DFT results

Task: estimate the HSEsol result for CsKAu2Cl6 [Cm].
Answer: V/N 30.2 Å^3/atom

Task: estimate the r2SCAN result for FeScSb [Pnma].
Answer: magnetic moment 0.65 μ_B/atom

Q: What does r2SCAN give for NiMoSi [Imma]?
A: The V/N is 12.2 Å^3/atom.

Experimentally, Mn0.5Zn0.5Fe2O4 (alloy, spinel, Fd-3m) has a saturation moment per atom of 1 μB.
Task: estimate the r²SCAN+U result for Fe4MnZnO8 [Cm] (remark: the magnetic order is undecided).
Answer: magnetic moment 1.07 μ_B/atom

Q: What does r²SCAN+U give for Li2V2O9S [Cc]?
A: The calculated energy gap is 2.24 eV.

Q: What does r²SCAN+rVV10 give for UAuCsSe3 [Cmcm]?
A: The calculated smallest valence-to-conduction band separation at the same k-point is 0.69 eV.

Q: What does r²SCAN+rVV10 give for Sc3Pd2Rb3Se10 [Cm] (NSP calculation)?
A: The D_calc is 4.55 g/cm^3 and the cohesive energy E_c is 4.15 eV per atom.

Q: What does r²SCAN+rVV10 give for Ag5TlSe3 [P4/nbm]?
A: The D_calc is 8.44 g/cm^3, the ΔE vs. competing phases is 3 meV per atom and the cohesive energy E_c is 3.10 eV per atom.